Calculated properties

compound  symmetry  system  functional  remark  out-of-plane strain normal to (0001) [%]
trigonal Mo$_{2}$ZrN$_{3}$  P$\bar{3}$m1, trigonal  (0001) in-plane biaxial strain of +2%  PBE  -  -1.355
YTaAg2Cu8  R3m  -2% biaxial strain in the (0001) plane  r²SCAN  -  1.750
3R-copper indium oxide  -  (0001) in-plane biaxial strain of +1%  PBE  doubtful  -0.595
trigonal AlGaP$_{2}$  P3m1, trigonal  (0001) in-plane biaxial strain of +1%  PBE  -  -0.408
rhombohedral Ru$_{3}$WO$_{8}$  R$\bar{3}$, rhombohedral  (0001) in-plane biaxial strain of +1.6%  PBEsol  -  -1.632
rhombohedral Ga$_{5}$As$_{2}$Sb$_{3}$  R3m, rhombohedral  (0001) in-plane biaxial strain of +1%  PBEsol  -  -0.515
rhombohedral Pb$_{2}$SSe  R$\bar{3}$m, rhombohedral  (0001) in-plane biaxial strain of +1%  PBEsol  -  -1.087
trigonal MgZn$_{3}$O$_{4}$  P3m1, trigonal  (0001) in-plane biaxial strain of -1.5%  PBE  -  1.401